B1 Ni3 (space group R-3c) (with the lattice vectors of Ni3C) was studied in PBEsol, where its minimum optical phonon frequency ω_min at the Γ point (imaginary modes negative) equals 52.97 cm⁻¹. Within PBEsol, Bi1 O2 Y2 (space group I4/mmm) is found to have a ΔHf of -2.77 eV per atom. Al2 Ir6 Zn3 Zr1 (space group Immm) (-0.75% equibiaxial strain in (100)) was studied in PET-OMat-S (machine-learned potential), where its V/N equals 14.4 Å³ per atom. Al1 Cu1 (space group Pm-3m) was studied in LDA, where its DOS within ~0.4 eV of EF equals 0.316 states/eV per atom.